DFT results

## amorphous In-Zn oxide (In:Zn = 1:5), O atom (bonded to 1 In and 3 Zn; 3.09 Å from the defect) at interstitial H (charge -1; as H on metal; nearest metals Zn at 1.6 Å, Zn at 1.9 Å, Zn at 2.1 Å, Zn at 3.0 Å and Zn at 3.1 Å)
r2SCAN meta-GGA results
remark: such values missed their lab check; a learned potential made the glass; usually not the lowest form at this charge
¹⁷O C_Q: -2.74 MHz
EFG asymmetry parameter η: 0.23